Q: What does HSE06-D3(BJ)//r2SCAN+rVV10 give for the reaction OH* + CF3COOH → O2CCF3* + H2O (surface group's replacement) on MgO(111) hydroxylated to 13.1 bridging OH per nm² (0.91 nm² cell) (remark: not checked against measurements)?
A: The adsorption energy prior to reaction, negative for binding is -0.10 eV, the net reaction energy including product desorption, from separated reactants to separated products is -0.86 eV, the energy change from separated reactants to products still adsorbed on the surface is -1.35 eV and the desorption energy of the gas-phase product is 0.49 eV.

Task: estimate the r2SCAN+rVV10 result for one Mn atom on free-standing graphene with a single C vacancy, at 2% biaxial tension (where it lands).
Answer: Bader effective charge of Mn, positive for electron loss 1.05 e, m_Hirshfeld(Mn) 2.84 Bohr magnetons, total magnetic moment 3 Bohr magnetons and shortest Mn-C distance 1.83 Å

Task: estimate the LAK result for InTaS2 (P63/mmc, no. 194) (r2SCAN structure) (remark: without dispersion, so weakly bound layers or chains may lie too far apart).
Answer: a-axis ρ₀λ figure of merit in the constant-mean-free-path approximation 16.9 ×10⁻¹⁶ Ω m², ρ₀λ product along c (constant mean free path approximation) 38.6 ×10⁻¹⁶ Ω m² and ρ_0λ from the directionally averaged conductivity in the constant-mean-free-path approximation 20.8 ×10⁻¹⁶ Ω m²

Q: What does r2SCAN+rVV10 give for a (001) superlattice of rutile TiO2 and ZrO2 (3 and 3 cation planes in turn, stress-free, space group Amm2, the ideal rutile cell's axes a ≤ b) (remark: not checked against measurements; the cell is polar, so this may be a frozen ferroelectric's response; undoped rutile TiO2 comes out much too soft)?
A: The polarization P from ionic displacements and formal charges is 7.3 μC cm⁻².

Q: What does r2SCAN + transition-state theory with a kT/h prefactor give for a regular O atom near the interface of amorphous HfO2 on amorphous InGaZn4O7 (2.9 Å into the amorphous InGaZn4O7 from interface 2, total charge +1, reaction: O-H → H on another O, sought towards the channel's middle) (remark: one path at one site in one model; the reactants have a lower arrangement; not checked against measurements)?
A: The order of magnitude, log10(k/s⁻¹), of the forward rate with zero-point vibrational energy correction at 125 °C is 10.5 and the order of magnitude, log10(k/s⁻¹), of the forward rate with zero-point vibrational energy correction at 400 °C is 11.7.

Q: What does DD-r2SCAN give for the point defect Si_N in hexagonal gallium nitride (in its lowest form at each charge) (remark: not checked against measurements)?
A: The lowest principal value of the elastic dipole tensor for q = -1, E_F = E_VBM (positive = expansive) is 22.6 eV, the elastic dipole P_mid (intermediate eigenvalue, positive for outward expansion of the crystal), charge -1, E_F = VBM is 22.6 eV and the largest principal value of the elastic dipole tensor in charge state -1 with the Fermi level at the VBM (positive for lattice expansion) is 26.9 eV.

Q: What does RPBE on rescaled r2SCAN geometries give for an excess carbon atom in a-Ti42Si8N50 (in one cell, at the highest saddle of the easiest endless path, with nearby atoms Ti 1.99, Ti 2.01, Ti 2.13 Å away, without zero-point energy) (remark: not checked against measurements; for H in metallic glasses such barriers are mostly above the measured ones; a learned potential made the glass)?
A: The activation energy of permeation (per atom, from diamond) is 2.70 eV and the diffusion activation energy E_D is 3.71 eV.

Q: What does ωB97M-V//ωB97X-D3(BJ) give for gaseous GaCl(NSi2H6) (name: chloro(disilylamido)gallium) (remark: not checked against measurements)?
A: The first adiabatic ionization energy is 7.30 eV.

Task: estimate the r2SCAN+rVV10 result for single Pd atom on bicrystalline freestanding monolayer h-BN, 21.8° tilt boundary, 5-7 ring structure with N-N bonds (remark: this method missed its lab check).
Answer: binding energy at the most stable site, relative to the free atom (positive = bound) 1.39 eV, energy of the transition state for crossing the sheet, with the free atom as zero 1.72 eV, energy relative to bulk Pd at its deepest site 3.05 eV, saddle-point energy for Pd permeation through the sheet, relative to bulk Pd 6.16 eV, energy at the global minimum site vs. adatom on the pristine sheet -0.09 eV and transition-state energy for passing through the sheet, relative to an adatom on the pristine sheet 3.01 eV

Task: estimate the DFT (PBEsol) result for the 180° domain wall on (100) in polar orthorhombic (Pca21) HfO2 (with the tetragonal pattern kept and the polar layers in register, at -1% biaxial strain across the polar axis) (remark: not checked against measurements).
Answer: DW energy 260.3 mJ/m², E_m of the whole wall for one step, with O retained in its cation tetrahedron 105.0 mJ/m² and cross-wall polarization change (O staying in its cation tetrahedron) 114.8 μC cm⁻²

Q: What does RPBE-D3//r2SCAN+rVV10 give for HfCp2Me2 adsorbed on Si(100)-(2×1), with one H on each dimer atom (coverage 0.85 per nm², intact) (remark: not checked against measurements)?
A: The energy of adsorption, negative when adsorption is favorable is -0.50 eV.

Task: estimate the LAK ΔSCF on r2SCAN geometries result for a Ga atom (neighbours O at 1.95, 1.97, 2.05, 2.07 and 2.07 Å; H at 1.70 Å; nearest metal Ga at 3.02 Å; 1.7 Å from the defect) at interstitial H (charge -1; as H on metal; nearest metals Ga at 1.7 Å, Zn at 1.8 Å, Ga at 2.9 Å, Zn at 2.9 Å and Ga at 3.2 Å) in am-InGaZnO4 (remark: not checked against measurements; a learned potential made the glass; usually not the lowest form at this charge; without the cell's charged background, about 0.2 eV higher per unit of positive charge).
Answer: XPS chemical shift ΔE_b of the Ga 2p level relative to its mean in the defect-free film -0.28 eV

Task: estimate the LAK on r2SCAN geometries result for an O atom (bonded to 1 In and 3 Zn at 1.98 to 2.20 Å) in amorphous In-Zn oxide (In:Zn = 1:3) (defect-free, quenched sample 2) (remark: such values missed their lab check; a learned potential made the glass).
Answer: C_Q(¹⁷O) -4.22 MHz

Task: estimate the DFT (r2SCAN) result for the point defect O_i in alpha-alumina (charge -2, C2 symmetry, local vibrational mode: the highest of 2) (remark: its lab check passed, but had no case like this).
Answer: harmonic wavenumber ν̃ 982 cm⁻¹, ω_harm (80-site cell, 1 k-point) 980 cm⁻¹ and harmonic vibrational frequency with ¹⁸O substituted for ¹⁶O at the defect O atom 972 cm⁻¹

Q: What does r2SCAN + T-matrix and Boltzmann transport give for the point defect B_Ge in diamond-cubic germanium (charge -1, no free-carrier scattering, 1e20 defects/cm³) (remark: this method missed its lab check on dopants that give free carriers)?
A: The lattice thermal conductivity κ_L at 200 K is 70.5 W/(m·K), the lattice thermal conductivity κ_L at 400 K is 36.2 W/(m·K) and the lattice thermal conductivity κ_L at 600 K is 24.3 W/(m·K).

Task: estimate the ωB97X-D3(BJ) result for an intermediate in the gas-phase formation of RhH(SiH3)Cl(CO) from RhCl(CO) and SiH4 via oxidative addition (triplet, with both the old and the new bonds, off the path).
Answer: interatomic distance R(Si-H) for the bond cleaved during the reaction 1.56 Å, Mayer bond order of the Si–H bond broken in the reaction 0.74, r_Rh–Si (bond formed during the reaction) 2.40 Å, Rh–Si Mayer BO (bond made in the reaction) 0.53, r_Rh–H (bond formed during the reaction) 1.93 Å and Rh–H Mayer BO (bond made in the reaction) 0.25

Q: What does r2SCAN+rVV10//rev-vdW-DF2 give for the reaction Mo(CH3C(CH2)(CH3)N)((CH3)3CN)* → Mo((CH3)3CN)* + CH3C(CH2)(CH3)N* on Si-terminated Mo3Si(110) (remark: this method puts whole depositions too far uphill)?
A: The ΔE_rxn (species adsorbed separately) is 0.00 eV.

Task: estimate the scalar-relativistic CCSD(T) result for an isolated pair of neutral Ar and Ca atoms (lowest electronic state found, head-on collision, by centre-of-mass energy) (remark: not checked against measurements).
Answer: turning-point distance for a collision energy of 1 eV 2.389 Å, turning-point distance for a collision energy of 3 eV 2.033 Å, turning-point distance for a collision energy of 10 eV 1.682 Å, turning-point distance for a collision energy of 30 eV 1.351 Å, turning-point distance for a collision energy of 100 eV 0.985 Å and turning-point distance for a collision energy of 300 eV 0.725 Å

Task: estimate the scalar-relativistic r2SCAN result for a two-atom system of uncharged F and Ne in free space (lowest electronic state found).
Answer: energy of the highest occupied orbital at an internuclear distance of 2.2 Å -10.62 eV and energy of the highest occupied orbital at an internuclear distance of 2.4 Å -10.70 eV

Q: What does harmonic transition-state theory on optB88-vdW//rev-vdW-DF2 give for the reaction NbCp(CO)3* → NbCp(CO)2* + CO* on Si-terminated NbSi2(10-12) (remark: the same calculation in rev-vdW-DF2 missed its lab check on barriers; the surface itself rearranges; the barrier may be too low, as DFT didn't follow the whole path; the barrier may be far too high, as the path may not begin at the reactant's lowest pose; an earlier saddle may be higher)?
A: The log10 of the forward rate constant in s⁻¹ at 200 °C is 8.3, the log10 of the forward rate constant in s⁻¹ at 300 °C is 9.2 and the log10 of the forward rate constant in s⁻¹ at 400 °C is 9.8.

Task: estimate the ωB97X-D3(BJ) result for the reactant complex of the gas-phase ligand exchange Rh(Me-amd)(CO)2 + BH3 → RhH(CO)2 + BH2N(C(CH3)(NCH3))(CH3) (singlet; Me-amd: N,N'-dimethylacetamidinate).
Answer: S_rel (298 K, 1 bar, separated reactants as zero) -163.5 J/(mol K) and Hirshfeld charge of the first reactant fragment 0.43 e

Q: What does ωB97M-V//ωB97X-D3(BJ) give for gaseous SiHClBr (name: bromochlorosilyl radical)?
A: The energy change on structural relaxation of the cation after vertical ionization is -1.11 eV and the energy change on structural relaxation of the anion after vertical electron attachment is -0.89 eV.

Q: What does PBE0-D3(BJ)/SMD//B3LYP-D4 give for the aqueous oxidation of the Si-B bond of SiH2(OH)-BH3⁻ (a cluster model of boron-doped silicon) by peracetic acid (3 further explicit waters, etchant at 1 mol/L, one-step oxidation) (remark: this method missed its lab check; the change with temperature is unreliable)?
A: The log₁₀(k_TST/s⁻¹) per bond (80 °C, [etchant] = 1 M) is -1.8.

Task: estimate the RPBE + transition-state theory with a kT/h prefactor result for a Si dangling bond (three C back bonds) near the interface of SiO2 with the polar faces of 4H-SiC (0.8 Å into the 4H-SiC from interface 1, the Si face, (0001), of 4H-SiC against SiO2, total charge 0, reaction: Si-Cl + H2O → Si-OH + HCl) (remark: one path at one site in one model; an end point may not be fully relaxed; the path dips below its end; not checked against measurements).
Answer: log10 of the ZPE-corrected reverse rate constant in s⁻¹ at 125 °C -10.0 and log10 of the ZPE-corrected reverse rate constant in s⁻¹ at 400 °C -0.4

Q: What does DFT (r2SCAN) give for P on Sb's site at the intrinsic stacking fault on (111) in GaSb (F-43m) (charge 0)?
A: The Bader charge of P at the site nearest the fault plane is -0.87 e, the shortest interatomic distance from P at the site adjacent to the fault plane (closest site) is 2.439 Å, the Bader charge of P far from the fault is -0.86 e, the d_NN(P) far from the fault is 2.439 Å and the relaxation volume at a bulk-like site far from the fault plane is -19.7 Å³.

Task: estimate the RPBE//PBE0-D3(BJ) result for the gas-phase reaction OCHNCO → HCO + NCO (remark: not checked against measurements).
Answer: molar reaction enthalpy at 298 K 362.1 kJ/mol

Q: What does HSE06 on r2SCAN geometries give for an O atom (bonded to 2 In and 2 Ga at 1.91 to 2.19 Å) in a-In-Ga-O (cation ratio In:Ga = 2:1) (defect-free, quenched sample 1) (remark: such values missed their lab check; a learned potential made the glass)?
A: The C_Q(¹⁷O) is 3.40 MHz.

Q: What does hybrid DFT (HSE06) give for interstitial hydrogen near the interface between amorphous Al2O3 and the underlying amorphous SiO2 (0.3 Å into the amorphous SiO2 from interface 2, bonded to 1 O at charge +1, bonded to 1 Al at charge -1) (remark: one site in one model; a metastable level; the H stays a proton, with its electrons on the stack's own atoms; this method missed its lab check)?
A: The Fermi level above the amorphous Al2O3 VBM at which charge states +1 and 0 have equal formation energy is 5.24 eV, the trap depth below the conduction band of amorphous Al2O3, +1/0 transition is 0.19 eV, the Fermi level above the amorphous SiO2 VBM at which charge states +1 and 0 have equal formation energy is 5.73 eV, the trap depth below the conduction band of amorphous SiO2, +1/0 transition is 1.75 eV, the Fermi level above the amorphous Al2O3 VBM at which charge states 0 and -1 have equal formation energy is 2.60 eV and the trap depth below the conduction band of amorphous Al2O3, 0/-1 transition is 2.84 eV.

Task: estimate the harmonic transition-state theory on rev-vdW-DF2 result for the reaction Mo(NH2)Cl* + H* → Mo(NH2)* + HCl* on Mo/N-terminated β-Mo2N(001) (remark: this method missed its lab check on barriers; the program warned about an electronic state; the saddle is only one stage's, and another may be higher; DFT didn't follow the whole path).
Answer: log10 k_fwd (s⁻¹ per site, unit coverages) at 200 °C -17.8, log10 k_fwd (s⁻¹ per site, unit coverages) at 300 °C -12.3 and log10 k_fwd (s⁻¹ per site, unit coverages) at 400 °C -8.4

Q: What does r2SCAN ΔSCF give for an O atom (neighbours Ga at 1.82 Å (which has 4 O), Ga at 1.84 Å (4 O), In at 2.27 Å (6 O)) in amorphous In-Ga-Zn-O (In:Ga:Zn = 3:1:2) (defect-free, quenched sample 4) (remark: not checked against measurements; a learned potential made the glass)?
A: The XPS chemical shift ΔE_b of the O 1s level relative to its mean in the defect-free film is 0.54 eV.

Q: What does RPBE on r2SCAN+rVV10 geometries give for a tetragonal P4mm KNbO3(001) ferroelectric capacitor with Ag(001) electrodes under short-circuit boundary conditions (17 cation planes thick, ending in KO, fcc Ag strained to fit the film, abrupt single-domain model) (remark: the same calculation in r2SCAN+rVV10 missed its lab check; sensitive to the k-mesh; carriers spilled into the film in r2SCAN+rVV10, so barriers and fields reflect a pinned band edge, not the interface; includes any change in the interface's bonding)?
A: The ferroelectric modulation of the electron barrier height (polarisation away from minus towards the electrode) is 0.69 eV.

Q: What does hybrid DFT (HSE06) give for a Si dangling bond (backed by two Si and one O) with added Br near the interface of HfO2/SiO2 on Si(001) (0.6 Å into the Si from interface 1, the upper (001) face of Si against SiO2) (remark: one site in one model; the site was built around H, so may be tight; a lower structure may be missing; not checked against measurements)?
A: The energy released on binding a free Br atom, with the defect in charge state 0 both before and after is 2.99 eV, the binding energy E_b with respect to a free Br atom (E_F at the Si VBM, E_b > 0 if bound) is 2.58 eV, the Br binding energy with respect to the isolated atom, Fermi energy at the centre of the Si band gap (positive if binding is favourable) is 2.99 eV and the E_b vs. free Br atom (E_F = E_C of Si, positive if bound) is 2.99 eV.